Computed values

DFT-r2SCAN run on NaInS2 in R-3m finished: calculated minimum direct band gap = 2.52 eV